1. hydroxyl-covered monoclinic HfO₂(001) with a bridging OH density of 7.6 × 10¹⁴ cm⁻², C atom (in C9H17N2Zr; bonded to 3 H and N; one of 3 alike) of the adsorbed product of the step O-H* + ZrCp(NMe2)3 → O-Zr(C5H5)(NMe2)2* + HNMe2, coverage 0.95 per nm²: PBEsol ΔSCF on r2SCAN+rVV10 geometries (remark: its lab check passed, but had no case like this; the product may have lower forms) binding energy E_b of the carbon 1s level with respect to the vacuum level of the surface without adsorbates (calibrated to one measured line) 290.15 eV
2. breaking of the Hf-O bond in a cluster model of HfO₂, HfF₃-OHf(OH)₃, on reaction with OH⁻ in the aqueous phase, 3 further explicit waters, etchant at 1 mol/L, hydrolysis: PBE0-D3(BJ)/SMD//B3LYP-D4 (remark: this method missed its lab check; the change with temperature is unreliable; the metal has fewer neighbors than in many solids, so may react far more easily than its film; the metal may hold too few waters; ωB97M-V's barriers on metals are below measured ones; forms with a further bridge, which can be much lower, were left out) log10(k_Eyring/s⁻¹) per bond at 80 °C with 1 mol/L etchant 3.7
3. amorphous SiO₂ surface bearing 4.1 OH per square nanometre, etch step (*O)SiF3 + HF(g) + NH3(g) → *OH + NH3(g) + SiF4(g) (HF breaking the last Si-O back bond, with NH3 as the proton's relay; once the site has reacted with 1 HF), at a site where one Si atom starts bonded to F at 1.56, F at 1.57, F at 1.57, O at 1.59 Å, 1.45 nm² cell: ωB97M-V//r2SCAN+rVV10 (remark: not checked against measurements; a better way to the gas may need less; one patch of a glass that a learned potential made; one site of one small amorphous model; the product is barely a minimum; the surface is metastable, as it has a lower form) total desorption energy of both gaseous products 1.03 eV
4. clean Ni(111), ordered monolayer of the sulfonic acid C12H26O3S (R-SO3H → RSO3* + ½ H2, R = dodecyl), 3.85 molecules per nm², 1 per cell: optB88-vdW on rev-vdW-DF2 geometries (remark: this kind of calculation missed its lab check; such changes were mostly too negative; noisy by about 0.05 eV) ΔΦ -0.35 eV
5. indium gallium zinc oxide InGaZnO₄ (P2/m, no. 10), Co at the Ga position (CoGa), Ga and Zn ordered in rows, charge -1, spin 3/2, about Cs symmetry, nucleus: O with 1 Ga at 1.85 Å, 2 Zn at 1.96 Å and 1 Co at 2.26 Å, 2.26 Å from the atom with the most spin: DD-PBE0 on HSE06 geometries ¹⁷O isotropic hyperfine coupling constant -8.77 MHz, ¹⁷O dipolar hyperfine coupling T (A∥ = a_iso + 2T) -2.56 MHz, ¹⁷O quadrupole coupling constant 3.54 MHz, N↑ − N↓ in the atom's Voronoi cell 0.030 electrons
6. 4H-CSi, vacancy–Ge defect pair (VC–GeSi), on the hexagonal site of Si and the quasi-cubic site of C, net spin 0 μB at charge 0 and 1 μB at charge -1, in a metastable form at charge -1: HSE06 + one-dimensional multiphonon theory (remark: such values missed their lab check badly, and real capture can be far faster) direct multiphonon electron capture cross-section at 300 K, charge state 0 3.1e-16 cm², direct multiphonon electron capture cross-section at 150 K, charge state 0 5e-16 cm², direct multiphonon electron capture cross-section at 450 K, charge state 0 2.2e-16 cm², electron capture coefficient C_n at 300 K by direct multiphonon capture, initial charge state 0 6e-09 cm³/s, activation energy of the electron capture cross-section near 300 K, charge state 0 -0.02 eV
7. Ge(100)-p(2×2) (clean, buckled dimers), Cl atom (bonded to Ti; one of 3 alike) of intact adsorbed TiCl4, coverage 0.78 per nm²: r2SCAN on r2SCAN+rVV10 geometries Bader charge on Cl in the ground state -0.60 e, Bader charge of Cl with the core hole (hole charge included) 0.01 e, Bader electron gain ΔN of the adsorbate in response to core ionization (overestimates the transferred charge) 0.30, peak-to-peak variation of the initial-state chlorine 2p3/2 shift among like atoms 0.16 eV
8. B on Si's site near the interface of nitrided SiO2 on the polar faces of 4H-SiC, 3.7 Å into the 4H-SiC from interface 1, the Si face, (0001), of 4H-SiC against nitrided SiO2: HSE06 (remark: one site in one model; this method missed its lab check) 0/-1 trap level above the valence band edge of 4H-SiC 0.98 eV
9. a-Ga₂O₃, O atom (bonded to 4 Ga; 3.33 Å from the defect) at interstitial H (charge -1; as H on metal; nearest metals Ga at 1.6 Å, Ga at 2.8 Å, Ga at 2.9 Å, Ga at 3.0 Å and Ga at 3.2 Å): HSE06 on r2SCAN geometries (remark: such values missed their lab check; a learned potential made the glass; usually not the lowest form at this charge) C_Q (e²qQ/h) of ¹⁷O 3.01 MHz
10. hydroxyl-covered monoclinic ZrO₂(1̄11) with a bridging OH density of 4.5 × 10¹⁴ cm⁻², surface Zr atom (bonded to 6 O, and to O of the adsorbate; 1.2 Å below the adsorbate-free surface's top heavy atom) beside intact adsorbed benzaldehyde, coverage 0.75 per nm²: r2SCAN ΔSCF on r2SCAN+rVV10 geometries (remark: its lab check passed, but had no case like this; its calibration, in a metal, may not carry over; a bond of the surface opens; less sure for a transition metal in a compound) binding energy E_b of the zirconium 3d5/2 level with respect to the vacuum level of the surface without adsorbates (calibrated to one measured line) 186.28 eV
11. Zr (P6₃/mmc, no. 194), V_Zr at the prism ⟨a⟩ edge dislocation (line along [0001]), Burgers vector 1/3⟨11-20⟩, line along [0001], glide plane (1-100), one defect per 10.2 Å of line: RPBE on PBEsol geometries (remark: the same calculation in r2SCAN missed its lab check in other metals) binding energy to the dislocation (positive = attractive) 1.64 eV
12. amorphous 1:3:2 indium-gallium-zinc oxide, Ga atom (bonded to 4 O at 1.80 to 1.90 Å), defect-free, quenched sample 6: LAK on r2SCAN geometries (remark: such values missed their lab check; a learned potential made the glass; the sign means little, as η is near 1) ⁷¹Ga quadrupolar coupling constant C_Q -15.6 MHz